DFT results

Compound & Symmetry & System & Functional & Remark & Mean size of an atom's magnetic moment [μB] & Largest size of an atom's magnetic moment [μB] \\
\hline
TiSi & Pnma & randomly placed Ti atoms on Si sites, 6.2 per 100 lattice sites, or 12% of the Si sites, begun with parallel moments & r2SCAN on PBEsol geometries & some moments ended antiparallel, which may not be the lowest order; this functional tends to overestimate metals' moments; relaxed without spin & 0.06 & 0.78 \\